DFT results

RPBE ΔSCF on r2SCAN+rVV10 geometries run on bare Ru(0001), surface Ru atom (bonded to 9 Ru, and to F of the adsorbate; level with the adsorbate-free surface's top heavy atom) beside intact adsorbed CH3F, coverage 0.99 per nm² (remark: its lab check passed, but had no case like this) finished: Ru 3d5/2 core-level binding energy (CLBE, Fermi-level reference, aligned to one measured peak) = 279.73 eV, Ru 3d5/2 core-level shift with respect to the substrate line = -0.27 eV
RPBE ΔSCF on r2SCAN+rVV10 geometries run on pristine RuAl(110), surface Ru atom (bonded to 6 Al and 4 Ru, and to N of the adsorbate; 0.2 Å above the adsorbate-free surface's top heavy atom) beside intact adsorbed HNMe2, coverage = 1.00/nm2 (remark: its lab check passed, but had no case like this; its calibration, in a metal, may not carry over) finished: Ru 3d5/2 core-level binding energy (CLBE, Fermi-level reference, aligned to one measured peak) = 278.91 eV